DD-PBE0 on HSE06 geometries run on diamond cubic elemental silicon (space group Fd-3m), Zr(i) center, charge +2, spin 1, about C3v symmetry, nucleus: Si with 4 Si at 2.35 to 2.36 Å, 5.97 Å from the atom with the most spin, mean of 3 alike (remark: the isotropic part lacks core polarization) finished: A_iso(²⁹Si) = -6.18 MHz, silicon-29 dipolar hyperfine coupling constant (A∥ − A_iso)/2 = -0.32 MHz
DD-PBE0 on HSE06 geometries run on 4H-SiC (space group P63mc), Cl on C's site next to a vacancy of Si, 4H polytype, charge +2, spin 3/2, on the hexagonal site of Si and the quasi-cubic site of C, about Cs symmetry, nucleus: Si with 4 C at 1.85 to 1.90 Å, 1.85 Å from the atom with the most spin, mean of 2 alike (remark: a state with opposed spins is lower; the ground state is unsure; the isotropic part lacks core polarization) finished: A_iso(²⁹Si) = 10.2 MHz, silicon-29 dipolar hyperfine coupling constant (A∥ − A_iso)/2 = -0.13 MHz
DD-PBE0 on HSE06 geometries run on β-trisilicon tetranitride, Mn(Si) center, charge -1, spin 2, about Cs symmetry, nucleus: Si with 4 N at 1.70 to 1.74 Å, 2.99 Å from the atom with the most spin (remark: the isotropic part lacks core polarization) finished: A_iso(²⁹Si) = -4.70 MHz, silicon-29 dipolar hyperfine coupling constant (A∥ − A_iso)/2 = -0.79 MHz
DD-PBE0 on HSE06 geometries run on alpha-quartz silicon(IV) oxide (space group P3221), N(O)-As(Si), charge -1, spin 1/2, about C1 symmetry, nucleus: Si with 4 O at 1.61 to 1.62 Å, 3.14 Å from the atom with the most spin (remark: this charge is never the stable one; the isotropic part lacks core polarization) finished: A_iso(²⁹Si) = -21.4 MHz, silicon-29 dipolar hyperfine coupling constant (A∥ − A_iso)/2 = -1.30 MHz
PBEsol on HSE06 geometries run on disilicon dinitride oxide (space group Cmc21), Cu(Si) center, charge -2, spin 1/2, about C1 symmetry, nucleus: Si with 1 O at 1.63 Å and 3 N at 1.65 to 1.74 Å, 2.98 Å from the atom with the most spin (remark: the isotropic part lacks core polarization) finished: A_iso(²⁹Si) = 6.07 MHz, silicon-29 dipolar hyperfine coupling constant (A∥ − A_iso)/2 = 0.57 MHz